At the r²SCAN on r²SCAN+rVV10 geometries level, an M-phase (P21/c) HfO₂ (001) film with 6 layers of metal ions and vacuum on both sides (with 1 adsorbed HCl per face in a 26 Å² surface unit cell) (remark: not checked against measurements; sensitive to the arrangement of H) shows a magnitude of the vacuum-level step across the film of 0.00 eV.

At the r²SCAN with HSE06 band edges + a polaron self-interaction correction level, a La_Si center in α-silicon nitride (6c Wyckoff site, 4 N neighbors, mean distance 1.74 Å) (remark: such peaks were too low in GaN; this method missed its lab check on levels) shows a peak emission energy Eem for electron capture at charge 0 (if radiative) of 2.59 eV.

At the PBE0-D3(BJ)//ωB97X-D3(BJ) level, dissociative ionization of gaseous AlH(OSiH₃) by electron impact to give AlH, rearranged SiH₃O⁺ and 2 outgoing electrons (remark: not checked against measurements) shows a thermochemical reaction threshold ΔE(0 K) of 10.56 eV.

At the a collision-limit estimate on r²SCAN-D4//PBE0-D3(BJ) level, the gas-phase reaction WMeCl5 → WCl5 + Me (remark: not checked against measurements; spin-orbit coupling is treated only roughly) shows a log10(k∞,max/s⁻¹) at 200 °C of 7.2, a log10(k∞,max/s⁻¹) at 300 °C of 9.0 and a log10(k∞,max/s⁻¹) at 400 °C of 10.3.